First-principles data

evGW0@r2SCAN gives TaCuNa2S4 [No. 121] a calculated minimum direct energy gap of 2.598 eV.
SevenNet-l3i5 (machine-learned potential) predicts that ZnPdSb2 [No. 164] has a formation energy of -0.27 eV per atom.
DFT (LDA) gives Y4PSb3 [No. 65] (constrained to the Sc4PSb3 lattice) a calculated energy band gap of 0.00 eV.
B3PW91 gives Mg2CaP2 [No. 164] (-1.2% [0001] uniaxial strain) a calculated minimum direct energy gap of 3.578 eV, a strain energy of 0.991 meV atom⁻¹ and an applied uniaxial stress (σ > 0 for tension) of -1.138 GPa.
r2SCAN+D3(BJ) gives SiSSe [No. 12] ((001)-plane biaxial strain: -4.5%) a strain energy of 27.01 meV atom⁻¹ and an average in-plane normal stress (+ tensile, − compressive) of -4.029 GPa.
DFT-r2SCAN gives Ru2HfP2 [No. 139] a cell volume per atom of 14.5 A^3/atom.
SevenNet-0 (machine-learned potential) gives PtMn3N [No. 115] (remark: doubtful) an incompressibility of 150 GPa.
WC gives ZnAuRuV [No. 216] a mean density of states in a window of roughly ±0.2 eV centred on EF of 1.152 states/eV per atom, an average Fermi velocity of 2.335 10⁵ m/s, a spin polarisation near the Fermi level of 36.37 % and a maximum local spin moment of 1.085 Bohr magnetons.
LDA+U gives ScGd3O [No. 221] ((001)-plane biaxial strain: +2.4%) (remark: not the ground state) a mean density of states in a window of roughly ±0.2 eV centred on EF of 0.894 states/eV per atom, a spin polarisation near the Fermi level of -15.62 %, a maximum local spin moment of 6.988 Bohr magnetons, a strain energy of 9.020 meV atom⁻¹ and an average in-plane normal stress (+ tensile, − compressive) of 2.763 GPa.
DFT-r2SCAN predicts that AuScBa2O4 [No. 123] has a cell volume per atom of 17.7 A^3/atom.
DFT-PBEsol gives Rb2SnCl4Br2 [I4/mmm] a cell volume per atom of 30.3 A^3/atom.
HSE12s predicts that Rh2MgCaN2 [No. 123] has an incompressibility of 123 GPa.
DFT (LDA) predicts that Al5Ga [No. 187] (remark: doubtful: it includes the strain energy of another functional's geometry) has a formation energy of 0.04 eV per atom.
SevenNet-l3i5 (machine-learned potential) gives ZnInZr6 [No. 200] a minimum optical phonon frequency ω_min at the Γ point (imaginary modes negative) of 66.75 cm-1.
DFT-r2SCAN predicts that B2 ScPt [Pm-3m] has an incompressibility of 151 GPa.
DFT-PBEsol gives AlAuScLi [No. 216] an electron band mass of 0.82 m_0.
DFT-HSE06 gives Cd4AsPAt2 [No. 82] a frequency of the highest optical mode at Γ in the computed cell of 342.9 cm-1 and an energy of mixing ΔE_mix (reference states: Cd2PAt and Cd2AsAt, both in space group I-42d) of 0.652 meV atom⁻¹.
DFT-PBEsol predicts that Tl4Sr2BaO9 [No. 155] (remark: without LO-TO splitting) has an ω_max(Γ) of 547 cm-1.
DFT-r2SCAN gives Be3MgSe4 [No. 186] a density of 3.937 g/cm^3, an average nearest-neighbor distance ⟨dNN⟩ of 2.289 Å, a lattice parameter a of 7.586 Å, a c lattice constant of 6.217 Å, a mean interatomic distance between magnesium and its 4 nearest neighbouring atoms of 2.512 Å and a mean interatomic distance between beryllium and its 4 nearest neighbouring atoms of 2.269 Å.
rMS-RPBEl gives BaS2 [No. 140] a calculated minimum direct energy gap of 2.276 eV.
EAM (force field) predicts that CoPt3Al4 [R3] has a frequency of the highest optical mode at Γ in the computed cell of 323.7 cm-1 and an energy of mixing ΔE_mix (reference states: PtAl and CoAl, both in space group P213) of -12.89 meV atom⁻¹.
SCAN predicts that BeTe [No. 216] (+0.5% [001] uniaxial strain) has a strain energy of 0.121 meV atom⁻¹ and an applied uniaxial stress (σ > 0 for tension) of 0.410 GPa.
DFT-HSE06 predicts that Zn3MgSSe3 [No. 156] has a calculated energy band gap of 2.74 eV.
DFT-PBEsol predicts that Na2Li2CaP2 [R-3m] (-2.4% uniaxial strain along [1-100]) (remark: without LO-TO splitting) has an ω_max(Γ) of 439 cm-1.